First-principles data

According to PBEsol, monoclinic Ta₂Ru₂PtCo₃ (C2/m) has a θD from elastic constants of 453.1 K.

At the r2SCAN level, hexagonal Pd₃Cu₂In (P-6m2) shows a crystal density of 10.28 g cm⁻³, a mean nearest-neighbor separation of 2.656 Å, an a of 2.838 Å, a c-axis lattice parameter of 12.99 Å and an average nearest-neighbor distance at the 12-coordinate Pd site of 2.781 Å.

At the r2SCAN level, orthorhombic Rb₂GeClBr₃ (Immm) shows an E_form of -1.6 eV/atom.

At the LDA level, monoclinic Zr₂TiS₃H₃Br₃ (Cm) shows an E_form of -1.4 eV/atom.

At the evGW@r²SCAN level, tetragonal LiCuAl₂S₄ (I-4) (on the lattice of LiCuAl2Se4) shows a computed direct band gap of 3.498 eV.

At the r2SCAN level, orthorhombic CsRbK₂Zn₂O₄ (Amm2) shows a mean Cs–neighbor distance (5 nearest neighbors) of 2.925 Å.

According to PBEsol, tetragonal YPd₃Ga₄ (P4/mmm) has a volume of 18 Å³/atom.

At the MACE-MPA-0 (machine-learned potential) level, hexagonal CaSn₃O₄ (P-62c) shows an E_form of -1.7 eV/atom.

According to GFN1-xTB (tight binding), cubic WSe₃ (Pm-3m) (+2.4% biaxial strain in the (001) plane, other dimensions held) (remark: without LO-TO splitting) has a maximum zone-center phonon frequency (no LO-TO splitting) of 256 cm⁻¹.

According to PBEsol, orthorhombic MgZn₃Y₂Si₄ (Fmmm) has a compression modulus of 89 GPa.

At the r2SCAN level, GaAl2N3 (Immm) (at 2 GPa) shows an a of 2.893 Å, a lattice constant b of 4.092 Å, a c-axis lattice parameter of 8.684 Å, a crystal density of 5.354 g cm⁻³, a mean nearest-neighbor separation of 2.020 Å and a min. Al–1NN distance of 2.007 Å.

At the SevenNet-0 (machine-learned potential) level, orthorhombic BaPtAu₄ (Cmmm) (remark: without LO-TO splitting) shows a maximum zone-center phonon frequency (no LO-TO splitting) of 136 cm⁻¹.

According to LDA, cubic TaWMoRu (F-43m) has a volume of 15 Å³/atom.

According to PBEsol, cubic MnZrF₆ (Fm-3m) (+0.5% biaxial strain in the (001) plane) has a magnetic moment of 0.6 μ_B/atom.

At the PET-OMAD-S (machine-learned potential) level, bromellite (BeO) (-1.5% uniaxial strain along [0001]) shows an energy relative to the unstrained structure of 2.202 meV per atom and an axial stress under uniaxial loading (tensile positive) of -6.777 GPa.

At the PBEsol level, trigonal CoCu₂In₂ (P3m1) (at 8 GPa) (remark: doubtful) shows a maximum site-projected spin moment of 0.000 μ_B.